Simulation summary

| Compound | Space group | Case | Method | Remark | Segregation energy per Y atom from the bulk to the relaxed fracture surface (negative for an embrittler) [eV] | Relative shift of the relaxed separation work from the pure-crystal value [%] |
|---|---|---|---|---|---|---|
| iridium | Fm-3m | brittle cleavage along a (111) sheet of Y solutes occupying Ir lattice sites, Y areal density 3.91 nm⁻², i.e. 1 per 4 in-plane primitive cells, uncharged cell, interlayer spacing 2.22 Å at the cut | r2SCAN | this method missed its lab check | -1.84 | -22.9 |